Computed values

At the DFT-r2SCAN level, cubic trizinc diantimonide (Pn-3m) (under 3 GPa) shows a lattice constant a of 6.176 Å, a density of 6.199 g/cm³, a mean distance to the nearest neighbour of 2.674 Å, a shortest distance from Sb to its first shell of neighbours of 2.674 Å, a longest distance from Sb to its first shell of neighbours of 2.674 Å and a change in volume of -4.909 %. As measured, Zn3Sb2 (phase not stated) at ambient pressure has a density of 6.48 g/cm³ (single crystal, specific gravity).

At the DFT-PBEsol level, cubic potassium aluminate shows a lattice constant a of 8.009 Å, a density of 2.536 g/cm³ and a mean distance to the nearest neighbour of 2.131 Å. In experiments on KAlO2 (Fd-3m), a = 7.69 Å (cubic, high-cristobalite related).

At the DFT-PBE level, orthorhombic ordered Sn₀.₅Ge₀.₂₅Si₀.₂₅ (Pmm2) shows a lattice constant a of 4.287 Å, a lattice constant b of 4.342 Å, a lattice constant c of 6.183 Å, a density of 4.880 g/cm³ and a mean distance to the nearest neighbour of 2.586 Å.

According to DFT-PBE, ScNbFe4 (P-6m2) (at 2.5 GPa) has a lattice constant a of 4.849 Å, a lattice constant c of 7.886 Å, a density of 7.472 g/cm³, a mean distance to the nearest neighbour of 2.543 Å, a shortest distance from Fe to its first shell of neighbours of 2.391 Å and a longest distance from Fe to its first shell of neighbours of 2.457 Å.